Crystal & Symmetry & Case & Method & Ionization potential [eV] \\
\hline
InGaB2As4 & P1 & (010) surface, 7.4 Å film & hybrid DFT (HSE06) & 5.39 \\